DFT results

Calculations on an added Sb atom (bonded to 3 Si at 2.57 to 2.63 Å; 0.3 Å into the Si from the interface) at a Si dangling bond (backed by three Si, a model of the Pb1 centre) with Sb in place of the Si (charge 0; 0.3 Å into the Si from the interface) in a stack of SiO2 on Si(001) with hybrid DFT (HSE06) (remark: one small model of the interface) yield a ground-state Sb partial charge from intrinsic atomic orbitals of 0.00 e.